r2SCAN+rVV10 gives one CH4 molecule in a-SiO₂ with OH:Si = 1:6 (Si₃₆O₇₅H₆ cell) (site of lowest insertion energy in one supercell, nearest atom of the unperturbed glass 3.13 Å from its center, tightest contact H–O 2.43 Å) (remark: not checked against measurements; the glass is a bond-switching model) a solution energy E_sol (gas-phase reference, negative = bound) of -0.27 eV and a ΔZPE of dissolution of 0.06 eV. r2SCAN+rVV10 on r2SCAN geometries gives an interstitial In atom in amorphous hydrogenated silicon carbonitride, a-SiCN:H, containing 39 at.% H (+1 charge state, Fermi level at the middle of the gap, averaged over supercells using the most stable site in each) (remark: not checked against measurements; the glass is a bond-switching model; the glass settled further in some cells) a solution energy relative to bulk In of 1.30 eV and an E_sol vs. isolated In atom of -1.34 eV. RPBE on r2SCAN geometries predicts that Si(C) in trigonal Ta₂C (space group #164) (chemical potentials bounded by the elemental phases or spontaneous vacancy formation, competing compounds not considered) (remark: not checked against measurements) has a dissolution energy of Si from bulk Si (Ta-rich) of 1.98 eV and a dissolution energy of Si from bulk Si (C-rich) of 3.97 eV. r2SCAN+rVV10 on r2SCAN geometries predicts that interstitial Rh in amorphous HfSiO₄ (-1 charge state, Fermi level at the middle of the gap, averaged over supercells using the most stable site in each) (remark: not checked against measurements; a learned potential made the glass) has a solution energy relative to bulk Rh of 3.04 eV and an E_sol vs. isolated Rh atom of -2.75 eV. r2SCAN+rVV10 predicts that one N2 molecule in sp²-hybridized amorphous BN (site of lowest insertion energy in one supercell, nearest atom of the unperturbed glass 3.23 Å from its center, tightest contact N–B 3.07 Å) (remark: not checked against measurements; the glass is a bond-switching model; for the intact gas, which may also react with the glass) has a solution energy E_sol (gas-phase reference, negative = bound) of -0.40 eV and a ΔZPE of dissolution of 0.02 eV. r2SCAN+rVV10 on rescaled r2SCAN geometries predicts that B bound to the Ti vacancy in tetragonal TiAl (space group #123) (B uptake from B₂H₆ with H₂ evolution, at a site bordered by 4 Ti and 8 Al, counting the cost of creating the vacancy by moving one Ti to its elemental phase) (remark: not checked against measurements; run without spin, though r2SCAN would give the crystal moments) has a dissolution energy neglecting zero-point vibrations of 1.93 eV. RPBE on r2SCAN geometries gives Au on Ti's site in TiSi2 (space group Fddd) (rich limits set by the pure elements or spontaneous vacancies, ignoring other compounds) (remark: not checked against measurements) a dissolution energy of Au from bulk Au (Ti-rich) of 2.94 eV and a dissolution energy of Au from bulk Au (Si-rich) of 1.39 eV. PBE0-D3(BJ) on r2SCAN+rVV10 geometries gives one Ar atom in FSG (SiOF) with 7 at.% F (modeled as Si₃₆F₈O₆₈) (site of lowest insertion energy in one supercell, nearest atom of the unperturbed glass 3 Å from its center, tightest contact Ar–F 3.08 Å) (remark: not checked against measurements; the glass is a bond-switching model) a solution energy E_sol (gas-phase reference, negative = bound) of -0.20 eV.